formula & space group & system & experimental value & method & computed VBM–CBM gap [eV] \\
\hline
orthorhombic Co3 Ni1 Si8 & Pmmm & +3% uniaxial strain along [001], other dimensions held & - & PW91 & 0.00 \\
In2GaPAs2 & Cm & +1% uniaxial strain along [001] & - & HSE06@PBE & 0.76 \\
orthorhombic Cd3 Se1 Te2 & Imm2 & +2.25% biaxial strain in the (001) plane & - & HSE06@PBE & 1.22 \\
tetragonal B1 Ge1 Li1 O4 & I-4 & +2.4% biaxial strain in the (001) plane & - & PBEsol & 4.56 \\
orthorhombic Ir2 Mo1 Si2 Zr1 & Pmc2_1 & - & - & PBEsol & 0.00 \\
SiGe & I-4m2 & - & Si0.5Ge0.5 (alloy, amorphous): optical gap 1.43 eV (film, hydrogenated a-Si,Ge:H, about 50 at.% Ge, magnetron sputtered, Tauc plot) & r2SCAN & 0.70 \\
cubic B1 K2 O4 Sc1 & F-43m & - & - & WC & 2.97 \\
rhombohedral Ga4 Ni3 Pt1 & R3 & - & - & LDA (VWN) & 0.00 \\
rhombohedral Br4 Pb1 Sn1 & R-3m & - & - & HSE06 & 2.95 \\
tetragonal F2 Na5 P1 & P4/mmm & at 9 GPa & - & PBE+D4 & 0.00 \\
trigonal S6 Sn1 W2 & P3m1 & - & - & LDA & 0.00 \\
tetragonal scandium tantalate (ScTaO4) & I-4m2 & - & - & LDA & 2.68 \\
TiSiO4 & F-43m & -1.5% biaxial strain in the (001) plane & - & PBE & 4.00 \\
rhombohedral Al1 Cu1 O6 Sn2 & R3 & - & - & LDA+U & 0.00 \\
rhombohedral Na3 S3 Sb1 Se1 & R3m & -2.25% biaxial strain in the (0001) plane & - & PBE & 1.63 \\
tetragonal ordered PbZr0.5Ti0.5O3 & P4mm & - & - & PBEsol & 1.71 \\